Formula & System & Method & Remark & Forward activation barrier from the adsorbed reactant [eV] \\
\hline
the reaction Ru(cymene)(tmm)* → Ru(CH2C(CH)CH2)(cymene)* + H* on Ru(0001) precovered with 5.0 H per nm² & 1.59 nm² cell, cymene: p-cymene, tmm: trimethylenemethane & rev-vdW-DF2 & this method missed its lab check on clean surfaces' barriers; the search may have missed a lower arrangement of the layer & 0.65 \\